Calculated properties

CsMoF3 [I4/mcm] by r²SCAN+U -> density 4.79 g/cm³, energy above competing phases 195 meV/atom